* PdCuTe4 (P2/m), neutral Pd vacancy, 24-atom cell, from the pure elements: PBEsol formation energy E_f 1.72 eV
* Pb7Se4Te3 (Immm), v_Te^0 defect (site 1 of 2), 28 atoms per supercell, pure elements as reference: r²SCAN formation energy E_f 2.27 eV
* Ir2CuZn5 (I4/mmm), neutral Cu-on-Zn antisite (next to 4 Ir and 8 Zn), 32-atom cell, from the pure elements: TM (remark: doubtful: it includes the strain energy of another functional's geometry) formation energy E_f 0.03 eV
* rubidium cadmium zinc oxide (Rb2CdZn2O4) (C2/m), H_i^0 defect, 36 atoms per supercell, pure elements as reference: MACE-MPA-0 (machine-learned potential) formation energy E_f -0.36 eV
* Au2AgCuIn2 intermetallic (P-4m2), H_i^0 defect, 24 atoms per supercell, pure elements as reference: r²SCAN+SOC (remark: doubtful: it includes the strain energy of another functional's geometry) formation energy E_f 0.88 eV
* scandium platinum phosphide (ScPt5P) (P4/mmm), v_P^0 defect, 28 atoms per supercell, pure elements as reference: MACE-MPA-0 (machine-learned potential) formation energy E_f 2.42 eV
* cadmium tin selenide (Cd3SnSe4) (P4/mmm), Se_Cd^0 defect (site 1 of 2), 32 atoms per supercell, pure elements as reference: LDA (remark: doubtful: it includes the strain energy of another functional's geometry) formation energy E_f 1.65 eV
* hafnium gallium nitride (Hf3GaN) (Cmcm), H_i^0 defect, 30 atoms per supercell, pure elements as reference: HSE06 (remark: doubtful: it includes the strain energy of another functional's geometry) formation energy E_f -0.51 eV
* In7GaSe6S2 (Pm), neutral O interstitial, 32-atom cell, from the pure elements: MACE-MPA-0+D3(BJ) (machine-learned potential) formation energy E_f -2.32 eV
* yttrium cobalt aluminum germanide (Y2Co3AlGe4) (P-4m2), Ge_Co^0 defect (5-fold site), 30 atoms per supercell, pure elements as reference: LDA (remark: doubtful: it includes the strain energy of another functional's geometry) formation energy E_f 0.43 eV
* SnPb5S2Te4 (Pm), S_Te^0 defect (site 1 of 4), 24 atoms per supercell, pure elements as reference: r²SCAN+rVV10 formation energy E_f -0.34 eV
* Nb6RuIn intermetallic (Pm-3), Nb_Ru^0 defect, 32 atoms per supercell, pure elements as reference: MS-B86bl (remark: doubtful: it includes the strain energy of another functional's geometry) formation energy E_f 0.76 eV
* titanium tin sulfide (TiSnS4) (P-3m1), Ti_Sn^0 defect, 36 atoms per supercell, pure elements as reference: r²SCAN (remark: doubtful: it includes the strain energy of another functional's geometry) formation energy E_f -2.61 eV
* Pt2Zn3Sn2 intermetallic (P6_3/mmc), v_Pt^0 defect (11-fold site), 42 atoms per supercell, pure elements as reference: WC (remark: doubtful: it includes the strain energy of another functional's geometry) formation energy E_f 2.33 eV
* RhTeBr, v_Rh^0 defect in a sheet, 36 atoms per supercell, pure elements as reference: HSE06 (remark: doubtful: it includes the strain energy of another functional's geometry) formation energy E_f 2.82 eV
* Mg2ScTaO6 (R3), neutral Sc vacancy, 40-atom cell, from the pure elements: PBEsol formation energy E_f 13.57 eV
* lanthanum yttrium scandium telluride (La3Y2ScTe6) (C2/m), Te_Y^0 defect, 36 atoms per supercell, pure elements as reference: SevenNet-0 (machine-learned potential) formation energy E_f 0.93 eV
* SnPb3S3Se (R3m), S_Se^0 defect, 32 atoms per supercell, pure elements as reference: r²SCAN (remark: doubtful: the cells may differ in a second way, such as a distortion that only some of them made, so their differences needn't come from the stated change) formation energy E_f -0.06 eV
* Mg3Sc4Hf intermetallic (P4/mmm), v_Sc^0 defect (next to 8 Mg and 4 Sc), 32 atoms per supercell, pure elements as reference: r²SCAN-L (remark: doubtful: it includes the strain energy of another functional's geometry) formation energy E_f 1.55 eV
* ordered ZnSe0.75Te0.25 (Pmm2), v_Se^0 defect (site 1 of 2), 32 atoms per supercell, pure elements as reference: r²SCAN+rVV10+SOC formation energy E_f 2.74 eV
* AgCN4H4 (P-1), neutral H vacancy (site 4 of 4), 40-atom cell, from the pure elements: rVV10 formation energy E_f 1.90 eV
* indium selenide (In5Se8) (I-4m2), v_Se^0 defect (3-fold site), 26-atom host supercell, Se-rich regime: PBEsol formation energy E_f -0.32 eV
* tantalum niobium molybdenum carbide (Ta5Nb2MoC8) (C2/m), v_C^0 defect (next to 2 Nb and 4 Ta), 32 atoms per supercell, pure elements as reference: HSE06 (remark: doubtful: it includes the strain energy of another functional's geometry) formation energy E_f 0.60 eV
* magnesium cadmium zinc selenide (MgCd2Zn3Se6) (P3m1), v_Cd^0 defect (site 2 of 2), 36 atoms per supercell, pure elements as reference: PBEsol formation energy E_f 3.03 eV
* HfAuAg (I4mm), neutral Hf vacancy, 27-atom cell, from the pure elements: r²SCAN+rVV10 formation energy E_f 0.99 eV
* InSn2Se4 (I-42d), neutral In vacancy, 28-atom cell, from the pure elements: r²SCAN formation energy E_f 2.10 eV
* BaSrHgSn (F-43m), neutral Ba-on-Hg antisite, 32-atom cell, from the pure elements: PBEsol formation energy E_f 1.11 eV
* BaPd2Ag4 intermetallic (I4/mmm), v_Ag^0 defect, 28 atoms per supercell, pure elements as reference: r²SCAN formation energy E_f 0.33 eV
* VMoIr6 intermetallic (P-6m2), neutral vanadium on the iridium site (site 2 of 2), 24 atoms per supercell, pure elements as reference: PBEsol formation energy E_f 0.00 eV
* Ir5Ge7 (I4mm), neutral Ir-on-Ge antisite (5-fold site), 36-atom cell, Ge-rich: MACE-MPA-0 (machine-learned potential) formation energy E_f 3.31 eV
* Rb2AsOF5 (I4mm), v_O^0 defect, 36 atoms per supercell, pure elements as reference: vdW-DF2 (remark: doubtful: it includes the strain energy of another functional's geometry) formation energy E_f 0.86 eV
* AgCu2 (C2/m), neutral Cu vacancy (site 2 of 3), 36-atom cell, Ag-rich: PET-MAD-S 1.6 (machine-learned potential) formation energy E_f 0.94 eV